ωB97X-D3(BJ) predicts that gaseous SO2F2⁻ (doublet, anion of: sulfuryl fluoride) has a r(S-O) (center to ligand) of 1.444 Å, a r(S-F) (center to ligand) of 1.799 Å, a fluorine–sulfur–fluorine angle of 139 degrees, a F–S–O interatomic angle of 100 degrees and an oxygen–sulfur–oxygen angle of 118 degrees.